| Formula | Symmetry | System | Theory | Remark | Result | experiment |
|---|---|---|---|---|---|---|
| orthorhombic CuAuO | #67 | - | MACE-MPA-0 (machine-learned potential) | doubtful: it relaxed to a cell whose proportions differ from the given one's by over 8% | volume per atom 15.4 Å³ per atom | - |
| YAlO3 | R32 | -1.2% uniaxial strain along [1-100] | PBE | - | electron effective mass 0.51 m_0 | - |
| trigonal CsSbP2O8 | #147 | -1.6% uniaxial strain along [0001] | PBEsol | without LO-TO splitting | maximum zone-center phonon frequency (no LO-TO splitting) 1224 1/cm | - |
| orthorhombic Ni3Pd3FeMn | #47 | - | r2SCAN | - | net magnetization 1.29 μB per atom | - |
| rhombohedral ZnAu3 | #166 | - | PBEsol | - | Debye temperature Θ_D from the average sound velocity 183.4 K | - |
| orthorhombic ordered Hf0.25Zr0.75O2 | #38 | -2% biaxial strain in the (001) plane | PBE | - | volume per atom 11.1 Å³ per atom | - |
| SnBr2 | P42/mnm | - | HSE06@PBE | - | calculated smallest valence-to-conduction band gap at the same k-point 2.374 eV | SnBr2 (Pnma): band gap = 3.4 eV |
| LiAlH4 | P-43m | +0.75% biaxial strain in the (110) plane | PBEsol | - | calculated smallest valence-to-conduction band gap at the same k-point 5.076 eV | - |
| LaPb2TaO6 | Pmm2 | - | RPBE | doubtful: it includes the strain energy of another functional's geometry | formation energy from the elements -2.10 eV atom⁻¹ | - |
| GeS | - | sheet | PBEsol | doubtful | b 4.028 Å | - |
| WTaS3Se | - | sheet | PW91 | - | calculated band gap 0.00 eV | - |
| KSbSe2 | P2/c | -4.5% biaxial strain in the (100) plane, other dimensions held | HSE06@PBE | - | calculated smallest valence-to-conduction band gap at the same k-point 1.615 eV | - |
| rhombohedral ordered AlAs0.5Sb0.5 | #160 | - | r2SCAN | - | electron effective mass 0.13 m_0 | - |
| tetragonal SnSi2 | #119 | - | PET-OMAD-S (machine-learned potential) | - | volume per atom 24.4 Å³ per atom | - |
| tetragonal NbTi4N5 | #87 | +3% biaxial strain in the (001) plane | PBE | - | volume per atom 10.3 Å³ per atom | - |
| orthorhombic AlRuAuPt | #47 | at 9 GPa | PBEsol | - | unit-cell parameter a 3.983 Å; b 3.645 Å; cell parameter along the c axis 3.901 Å; D_calc 15.25 g cm⁻³; average distance from each atom to its closest neighbor 2.670 Å; average of the 12 shortest interatomic distances from the Ru site 2.719 Å | - |